crystal  space group  method  chain–chain binding energy E_bind [meV/Å]  ΔE (isolated chain − lowest-energy solid) [meV/Å]
monoclinic PdZn₂Br₆  No. 12  optB86b-vdW  130  167
monoclinic SbBr₃Cl₄  No. 12  optB86b-vdW  130  174